CsMg2Cd2As3 (P4mm) | r2SCAN meta-GGA | lattice parameter a: 4.505 Å | lattice constant c: 10.84 Å